Calculated properties

When Au<sub>4</sub>ZnSn [P2/m] is calculated with DFT-r2SCAN, the field gradient Vzz (Zn) is -4.06 ×10²¹ V/m², the field gradient's asymmetry (Zn) is 0.34, the quadrupole coupling size (Zn) is 12.0 MHz, the highest NQR line (Zn) is 3.51 MHz, the field gradient Vzz (Sn) is -10.9 ×10²¹ V/m² and the field gradient's asymmetry (Sn) is 0.03. When KLiZrTe3 [P21/m] is calculated with r²SCAN+rVV10, the electron density of states mass is 2.0 m_e, the effective density of conduction states at 300 K is 7.2e+19 per cm³, the distance to the next conduction band is 0.20 eV, the hole mass is 0.55 m_e, the hole density of states mass is 2.7 m_e and the effective density of valence states at 300 K is 1.1e+20 per cm³. We ran DFT-r2SCAN on Y<sub>2</sub>CoSi<sub>3</sub> [Fmmm] and found that its nearest neighbours (Co–Si) is 2.20 Å and its nearest neighbours (Y–Si) is 3.03 Å. When Ca<sub>5</sub>Ag<sub>4</sub>Au [P4/mmm] is calculated with DFT-r2SCAN, the wavelength (dip in reflectance) is 710 nm and the reflectance (dip in reflectance) is 61 %. We ran DFT-r2SCAN on Ti<sub>3</sub>NiAl<sub>3</sub>Si<sub>2</sub> [P-62m] and found that its states at the Fermi level is 0.67 per eV per atom. When RbErTe<sub>4</sub> [P4/nbm] is calculated with r²SCAN+rVV10, the distance to the next valence band is 0.77 eV. When Sm<sub>4</sub>Pd<sub>10</sub>In<sub>21</sub> [C2/m] is calculated with DFT-r2SCAN, the electrons per atom (filled shells, In 5p) is 2.0 and the band centre from the Fermi level (filled shells, In 5p) is -3.26 eV. When PdPt<sub>3</sub>Ga<sub>2</sub> [Pmc2<sub>1</sub>] is calculated with DFT-r2SCAN, the reflectance (450 nm) is 51 %, the reflectance (550 nm) is 58 %, the reflectance (633 nm) is 62 % and the reflectance (650 nm) is 62 %. When Rb<sub>3</sub>CeTb<sub>2</sub>S<sub>6</sub> [C2/m] is calculated with r²SCAN+rVV10, the site moments without the 4f moments of Tb (Ce) is 0.99 μB. We ran DFT-r2SCAN on Y<sub>2</sub>H<sub>2</sub>S [P-3m1] and found that its states at the Fermi level per eV per atom of its element (Y 4d) is 0.32, its states at the Fermi level per eV per atom of its element (H 1s) is 0.004 and its states at the Fermi level per eV per atom of its element (S 3p) is 0.024. When K2Ru(SO4)2·6H2O [P21/c] is calculated with DFT-r2SCAN, the bulk over shear modulus is 2.61, the longitudinal sound speed is 4.23 km/s, the transverse sound speed is 2.13 km/s, the mean sound speed is 2.39 km/s, the Debye temperature is 326 K and the minimum lattice thermal conductivity is 0.99 W/(m K). We ran r²SCAN+SOC on C17H8Br2O3 [C2/c] and found that its valence spin splitting is 0.00 meV, its valence spin splitting coefficient α is 0.00 eV Å, its conduction spin splitting is 0.00 meV and its conduction spin splitting coefficient α is 0.00 eV Å.